Computed values

The (11-20) surface of Ge3Si6C (R3m) (5.6 Å film) was studied in PBEsol (remark: doubtful: the cells may differ in a second way, such as a distortion that only some of them made, so their differences needn't come from the stated change), where its surface energy equals 0.92 J/m².
the (11-20) B$_{4}$PAs$_{2}$Sb surface (R3m) (6.8 Å thick) was studied in HSE06 (remark: doubtful: it includes the strain energy of another functional's geometry), where its surface energy equals 1.41 J/m².
The (100) surface of lithium zinc phosphate (LiZnPO$_{4}$) (I-4) (4.7 Å thick) was studied in optB88-vdW (remark: doubtful: it includes the strain energy of another functional's geometry), where its surface energy equals 0.92 J/m².
Within PBEsol, the (100) LaAg$_{2}$Al$_{2}$ surface (I4/mmm) (4.5 Å thick) is found to have a surface energy of 1.23 J/m².
the (010) CaAg$_{3}$Ga$_{3}$ surface (P2$_{1}$/m) (8.7 Å thick) was studied in PBEsol (remark: doubtful: the cells may differ in a second way, such as a distortion that only some of them made, so their differences needn't come from the stated change), where its surface energy equals 0.86 J/m².
Within SevenNet-0 (machine-learned potential), the (110) surface of VMnAl2 (F-43m) (12.4 Å film) is found to have a surface energy of 1.60 J/m².
Within r²SCAN, the (10-10) RbKNaSb surface (P-3m1) (9.7 Å thick) is found to have a surface energy of 0.45 J/m².
Within PET-OMat-S (machine-learned potential), the (010) surface of lanthanum indate (LaInO$_{3}$) (P2$_{1}$/m) (6.1 Å thick) is found to have a surface energy of 0.79 J/m².
the (110) MnCoPtGa surface (F-43m) (8.4 Å thick) was studied in PET-OMat-S (machine-learned potential), where its surface energy equals 1.57 J/m².
the (010) CdHgZnSe$_{3}$ surface (Cm) (6.3 Å thick) was studied in PBEsol, where its surface energy equals 0.32 J/m².
the (11-20) PdCo$_{2}$NiGe$_{2}$ surface (P3m1) (6.0 Å thick) was studied in SevenNet-0 (machine-learned potential), where its surface energy equals 1.23 J/m².
Within HISS, the (110) AgSnSb surface (F-43m) (4.8 Å thick) (remark: doubtful: it includes the strain energy of another functional's geometry) is found to have a surface energy of 0.43 J/m².
Within PBEsol, the (010) Y$_{6}$C$_{2}$N surface (C2/m) (7.1 Å thick) is found to have a surface energy of 1.39 J/m².
Within PBEsol, the (10-10) InSbTe$_{2}$ surface (R-3m) (6.4 Å thick) is found to have a surface energy of 0.34 J/m².
the (101) RhSn$_{2}$ surface (I4/mcm) (10.6 Å thick) was studied in r²SCAN+SOC, where its surface energy equals 0.85 J/m².
The (11-20) surface of Na2TiTeO6 (R-3) (5.4 Å film) was studied in PBEsol, where its surface energy equals 0.82 J/m².
Within SevenNet-0 (machine-learned potential), the (100) LaCu$_{2}$GaSn surface (P4/nmm) (6.6 Å thick) (remark: doubtful: the cells may differ in a second way, such as a distortion that only some of them made, so their differences needn't come from the stated change) is found to have a surface energy of 0.88 J/m².
the (010) Fe$_{5}$Si surface (Cmmm) (5.9 Å thick) was studied in r²SCAN (remark: doubtful), where its surface energy equals 2.76 J/m².
the (101) Mg$_{2}$Sn$_{5}$ surface (P4/mbm) (7.7 Å thick) was studied in HSE06 (remark: doubtful: it includes the strain energy of another functional's geometry), where its surface energy equals 0.52 J/m².
Within PBEsol+SOC, the (110) TiVFeCo surface (F-43m) (4.1 Å thick) (remark: doubtful: it includes the strain energy of another functional's geometry) is found to have a surface energy of 2.31 J/m².
Within PBEsol, the (10-10) Pt$_{2}$In$_{3}$ surface (P-3m1) (3.9 Å thick) is found to have a surface energy of 1.33 J/m².
the (11-20) InAuCuBi surface (P3m1) (8.7 Å thick) was studied in rev-vdW-DF2 (remark: doubtful: it includes the strain energy of another functional's geometry), where its surface energy equals 0.79 J/m².
Within PBEsol, the (111) Rb$_{2}$ReCl$_{6}$ surface (Fm-3m) (17.2 Å thick) (remark: not the ground state) is found to have a surface energy of 0.07 J/m².
Within LDA, the (010) BaScAuTe$_{3}$ surface (P2$_{1}$/m) (13.0 Å thick) (remark: doubtful: it includes the strain energy of another functional's geometry) is found to have a surface energy of 0.55 J/m².
Within r²SCAN, the (100) LaAgGa$_{2}$Al surface (I-4m2) (4.3 Å thick) is found to have a surface energy of 1.22 J/m².
Within PET-OMat-S (machine-learned potential), the (110) surface of Ir4RhAl5 (P4/mmm) (4.2 Å film) is found to have a surface energy of 1.99 J/m².
the (110) Ti$_{3}$Se$_{4}$ surface (C2/m) (16.6 Å thick) was studied in HISS (remark: doubtful: it includes the strain energy of another functional's geometry), where its surface energy equals 0.59 J/m².
the (110) Ir$_{4}$Co surface (I4/m) (8.4 Å thick) was studied in HSE06 (remark: doubtful: it includes the strain energy of another functional's geometry), where its surface energy equals 3.36 J/m².
the (100) Cs$_{2}$HfCl$_{4}$Br$_{2}$ surface (C2/m) (19.1 Å thick) was studied in PBEsol, where its surface energy equals 0.10 J/m².
the (110) Ti$_{2}$Mo$_{2}$Rh surface (I4/mmm) (8.8 Å thick) was studied in PET-OMat-S (machine-learned potential), where its surface energy equals 2.30 J/m².
Within HSE06, the (100) surface of Ba3Al2Sn2 (Immm) (4.6 Å film) (remark: doubtful: it includes the strain energy of another functional's geometry) is found to have a surface energy of 0.66 J/m².
the (110) ScPt$_{2}$In surface (P4/mmm) (17.0 Å thick) was studied in r²SCAN, where its surface energy equals 0.92 J/m².